Computed values

Q: What does r2SCAN meta-GGA give for SrRuAl₁₁ (#12)?
A: The bare Drude plasma energy is 5.06 eV, the minimum unscreened plasma energy over polarizations is 3.92 eV, the lowest plasmon energy is 15.50 eV, the −Re(ε)/Im(ε) at a wavelength of 633 nm is 0.41, the solar energy absorption of an opaque layer is 28 % and the visible transmittance T_vis at a film thickness of 10 nm is 13 %.

Task: estimate the r2SCAN meta-GGA result for MgRh₄CuGa₂ (#123).
Answer: bare Drude plasma energy 5.16 eV, minimum unscreened plasma energy over polarizations 4.76 eV, lowest plasmon energy 18.82 eV, −Re(ε)/Im(ε) at a wavelength of 633 nm 0.03, solar energy absorption of an opaque layer 40 % and visible transmittance T_vis at a film thickness of 10 nm 27 %

Q: What does r2SCAN+rVV10 give for Y5GaTe4 (I4/m)?
A: The bare Drude plasma energy is 3.52 eV, the minimum unscreened plasma energy over polarizations is 3.33 eV, the lowest plasmon energy is 15.67 eV, the solar energy absorption of an opaque layer is 61 %, the visible transmittance T_vis at a film thickness of 10 nm is 47 % and the hyperbolic spectral bandwidth Δ(ħω) is 0.00 eV.

Task: estimate the r2SCAN meta-GGA result for LaMgRu2Ge2 (P4mm).
Answer: bare Drude plasma energy 2.87 eV, minimum unscreened plasma energy over polarizations 2.50 eV, lowest plasmon energy 0.63 eV, energy width of the transparent range above the plasmon 0.12 eV, solar energy absorption of an opaque layer 52 % and visible transmittance T_vis at a film thickness of 10 nm 22 %

Q: What does r2SCAN meta-GGA give for Mg₂Ag₂Bi (#127)?
A: The bare Drude plasma energy is 6.92 eV, the minimum unscreened plasma energy over polarizations is 6.54 eV, the lowest plasmon energy is 10.74 eV, the −Re(ε)/Im(ε) at a wavelength of 633 nm is 0.88, the solar energy absorption of an opaque layer is 22 % and the visible transmittance T_vis at a film thickness of 10 nm is 18 %.

Task: estimate the r2SCAN meta-GGA result for La2GaAl (Amm2).
Answer: bare Drude plasma energy 2.48 eV, minimum unscreened plasma energy over polarizations 2.10 eV, lowest plasmon energy 12.04 eV, solar energy absorption of an opaque layer 46 %, visible transmittance T_vis at a film thickness of 10 nm 20 % and hyperbolic spectral bandwidth Δ(ħω) 0.00 eV

Q: What does r2SCAN meta-GGA give for Mg2ZrIn4Sn (I4/mmm)?
A: The bare Drude plasma energy is 5.42 eV, the minimum unscreened plasma energy over polarizations is 4.97 eV, the lowest plasmon energy is 12.46 eV, the −Re(ε)/Im(ε) at a wavelength of 633 nm is 0.40, the solar energy absorption of an opaque layer is 28 % and the visible transmittance T_vis at a film thickness of 10 nm is 12 %.

Task: estimate the r2SCAN meta-GGA result for GdZnGa (#194).
Answer: bare Drude plasma energy 4.11 eV, minimum unscreened plasma energy over polarizations 3.75 eV, lowest plasmon energy 13.96 eV, −Re(ε)/Im(ε) at a wavelength of 633 nm 0.11, solar energy absorption of an opaque layer 47 % and visible transmittance T_vis at a film thickness of 10 nm 32 %

Task: estimate the r2SCAN meta-GGA result for LaMgZnGe2 (I-4m2).
Answer: bare Drude plasma energy 4.75 eV, minimum unscreened plasma energy over polarizations 3.47 eV, lowest plasmon energy 13.86 eV, solar energy absorption of an opaque layer 44 %, visible transmittance T_vis at a film thickness of 10 nm 21 % and hyperbolic spectral bandwidth Δ(ħω) 0.00 eV

Q: What does r2SCAN meta-GGA give for Ti₃Zn₄Ga₂ (#12)?
A: The bare Drude plasma energy is 3.20 eV, the minimum unscreened plasma energy over polarizations is 2.31 eV, the lowest plasmon energy is 15.52 eV, the solar energy absorption of an opaque layer is 49 %, the visible transmittance T_vis at a film thickness of 10 nm is 33 % and the hyperbolic spectral bandwidth Δ(ħω) is 0.00 eV.

Task: estimate the r2SCAN meta-GGA result for Ca₄Pd₃Si (#25).
Answer: bare Drude plasma energy 3.34 eV, minimum unscreened plasma energy over polarizations 1.52 eV, lowest plasmon energy 7.91 eV, −Re(ε)/Im(ε) at a wavelength of 633 nm 0.24, solar energy absorption of an opaque layer 44 % and visible transmittance T_vis at a film thickness of 10 nm 38 %

Q: What does r2SCAN meta-GGA give for VCo₂B₄ (#71)?
A: The bare Drude plasma energy is 4.27 eV, the minimum unscreened plasma energy over polarizations is 3.42 eV, the solar energy absorption of an opaque layer is 45 %, the visible transmittance T_vis at a film thickness of 10 nm is 21 %, the hyperbolic spectral bandwidth Δ(ħω) is 0.00 eV and the average interband dielectric loss factor ε″ over the 800–2500 nm band is 26.

Task: estimate the r2SCAN meta-GGA result for BaPd₂Si₂ (#12).
Answer: bare Drude plasma energy 3.67 eV, minimum unscreened plasma energy over polarizations 3.47 eV, lowest plasmon energy 11.72 eV, −Re(ε)/Im(ε) at a wavelength of 633 nm 0.05, solar energy absorption of an opaque layer 53 % and visible transmittance T_vis at a film thickness of 10 nm 35 %

Q: What does r2SCAN meta-GGA give for Y3RhIr2Ga2Sn (Amm2)?
A: The bare Drude plasma energy is 3.47 eV, the minimum unscreened plasma energy over polarizations is 2.57 eV, the lowest plasmon energy is 15.10 eV, the solar energy absorption of an opaque layer is 42 %, the visible transmittance T_vis at a film thickness of 10 nm is 28 % and the hyperbolic spectral bandwidth Δ(ħω) is 0.00 eV.

Q: What does r2SCAN meta-GGA give for PdAg₂Au₈ (#12)?
A: The bare Drude plasma energy is 7.32 eV, the minimum unscreened plasma energy over polarizations is 7.06 eV, the −Re(ε)/Im(ε) at a wavelength of 633 nm is 1.0, the solar energy absorption of an opaque layer is 26 %, the visible transmittance T_vis at a film thickness of 10 nm is 41 % and the hyperbolic spectral bandwidth Δ(ħω) is 0.00 eV.

Task: estimate the r2SCAN meta-GGA result for La₃Cu₂Si₄ (#12).
Answer: bare Drude plasma energy 3.11 eV, minimum unscreened plasma energy over polarizations 2.23 eV, lowest plasmon energy 13.91 eV, solar energy absorption of an opaque layer 46 %, visible transmittance T_vis at a film thickness of 10 nm 25 % and hyperbolic spectral bandwidth Δ(ħω) 0.00 eV